First-principles data

crystal, space group, system, method, mean density of states in a window of roughly ±0.2 eV centred on E_F [states/eV per atom]
LaRu2P2, I4/mmm, at the lattice parameters of LaNi2P2, PBE, 0.421